HSE06 predicts that the (100) surface of RbNaZnS2 in C2/c (10.1 Å film) has a surface energy per unit area of 0.50 J/m^2.
SCAN predicts that the (10-10) surface of GaAl2N3 in P31m (14.1 Å film) (remark: doubtful: it includes the strain energy of another functional's geometry) has a surface energy per unit area of 2.27 J/m^2.
PBEsol predicts that the (110) surface of CaYAuGe in F-43m (10.1 Å film) has a surface energy per unit area of 0.86 J/m^2.
r2SCAN gives the (001) surface plane of YCu₄ in I4/mmm, tetragonal (film thickness 6.7 Å) a surface energy per unit area of 1.26 J/m^2.
HSE06 predicts that the (010) surface of Nb3AsP2 in Fdd2 (14.3 Å film) (remark: doubtful: it includes the strain energy of another functional's geometry) has a surface energy per unit area of 2.16 J/m^2.
MACE-MPA-0 (machine-learned potential) gives the (110) surface plane of β-Co (film thickness 11.0 Å) a surface energy per unit area of 2.62 J/m^2. In experiments on Co (Fm-3m), the mean surface energy is 2.282 J/m² (high temperature, near melting point).
GAM gives the (010) surface plane of HgSn₃SbP in P2₁/m, monoclinic (film thickness 6.0 Å) (remark: doubtful: it includes the strain energy of another functional's geometry) a surface energy per unit area of 0.03 J/m^2.
PBEsol gives the (11-20) surface plane of CuAl₄ in R-3m, rhombohedral (film thickness 11.2 Å) a surface energy per unit area of 1.18 J/m^2.
LDA gives the (10-10) surface plane of In₂Se in P-3m1, trigonal (film thickness 10.5 Å) (remark: doubtful: it includes the strain energy of another functional's geometry) a surface energy per unit area of 0.46 J/m^2.
CHGNet 0.3.0 (machine-learned potential) gives the (111) surface plane of Mn₃Pt in Pm-3m, cubic (film thickness 8.3 Å) a surface energy per unit area of 1.12 J/m^2.
SevenNet-l3i5 (machine-learned potential) predicts that the (0001) surface plane of hexagonal CrSi₂ (film thickness 6.3 Å) has a surface energy per unit area of 1.47 J/m^2.
r2SCAN+SOC gives the (100) surface plane of HfAgGe₂ in P4/nmm, tetragonal (film thickness 7.7 Å) (remark: doubtful: it includes the strain energy of another functional's geometry) a surface energy per unit area of 1.56 J/m^2.
PET-OMat-S (machine-learned potential) gives the (001) surface plane of CrCo₄ in I4/m, tetragonal (film thickness 6.9 Å) a surface energy per unit area of 2.74 J/m^2.
HSE06 gives the (100) surface plane of SrAuZn₂Sn in I4mm, tetragonal (film thickness 8.9 Å) (remark: doubtful: it includes the strain energy of another functional's geometry) a surface energy per unit area of 0.79 J/m^2.
N12 gives the (11-20) surface plane of TaVMoC₂ in R3m, rhombohedral (film thickness 4.5 Å) (remark: doubtful: it includes the strain energy of another functional's geometry) a surface energy per unit area of 3.34 J/m^2.
HSE06 predicts that the (100) surface plane of CrGeO₄ in I4₁md, tetragonal (film thickness 9.3 Å) (remark: doubtful: it includes the strain energy of another functional's geometry) has a surface energy per unit area of 0.87 J/m^2.
HSE06 gives the (010) surface of GeSi3C3Sn in Amm2 (6.9 Å film) (remark: doubtful: it includes the strain energy of another functional's geometry) a surface energy per unit area of 1.63 J/m^2.
HSEsol predicts that the (10-10) surface of Y3NiCu2Al3 in P-62m (12.0 Å film) (remark: doubtful: it includes the strain energy of another functional's geometry) has a surface energy per unit area of 1.54 J/m^2.
mBEEF gives the (101) surface of NbRu3Ge2 in P4/mmm (5.7 Å film) (remark: doubtful: it includes the strain energy of another functional's geometry) a surface energy per unit area of 2.01 J/m^2.
MACE-MPA-0 (machine-learned potential) predicts that the (100) surface of Zn2In3 in P4/mbm (7.2 Å film) has a surface energy per unit area of 0.40 J/m^2.
SG4 predicts that the (010) surface plane of Ba₂IrO₃ in Immm, orthorhombic (film thickness 6.0 Å) (remark: doubtful: it includes the strain energy of another functional's geometry) has a surface energy per unit area of 1.17 J/m^2.
HSE06 predicts that the (110) surface of Pb4SnSeTe4 in I4mm (9.5 Å film) has a surface energy per unit area of 0.15 J/m^2.
HSE06 gives the (101) surface plane of V₅GaGe₂ in I4/mcm, tetragonal (film thickness 8.5 Å) (remark: doubtful: it includes the strain energy of another functional's geometry) a surface energy per unit area of 2.02 J/m^2.
PBEsol gives the (001) surface of IrBiTe in P213 (6.5 Å film) a surface energy per unit area of 0.92 J/m^2.
HSEsol predicts that the (0001) surface plane of Ti₃AsSe₃ in P6₃/m, hexagonal (film thickness 8.8 Å) (remark: doubtful: it includes the strain energy of another functional's geometry) has a surface energy per unit area of 1.08 J/m^2.
rev-vdW-DF2 predicts that the (100) surface plane of Sc₂S₂Se in Immm, orthorhombic (film thickness 11.1 Å) (remark: doubtful: it includes the strain energy of another functional's geometry) has a surface energy per unit area of 1.08 J/m^2.
HSE06 gives the (010) surface plane of InGaAl₃As₅ in Cm, monoclinic (film thickness 4.1 Å) a surface energy per unit area of 0.57 J/m^2.
rVV10 gives the (110) surface plane of Zr₄CN₃ in P4/mmm, tetragonal (film thickness 6.9 Å) (remark: doubtful: it includes the strain energy of another functional's geometry) a surface energy per unit area of 1.67 J/m^2.
optB88-vdW gives the (11-20) surface plane of CsLaSTe in R3m, rhombohedral (film thickness 4.5 Å) (remark: doubtful: it includes the strain energy of another functional's geometry) a surface energy per unit area of 0.46 J/m^2.
r2SCAN+SOC predicts that the (100) surface plane of LaRh₂P₂ in P4/nmm, tetragonal (film thickness 6.2 Å) has a surface energy per unit area of 1.19 J/m^2.
PET-OMAD-S (machine-learned potential) predicts that the (100) surface plane of Ta₄VGe₃ in I4/mcm, tetragonal (film thickness 10.0 Å) has a surface energy per unit area of 2.54 J/m^2.
LDA predicts that the (11-20) surface of U2SbN2 in P-3m1 (3.8 Å film) (remark: doubtful: it includes the strain energy of another functional's geometry) has a surface energy per unit area of 1.49 J/m^2.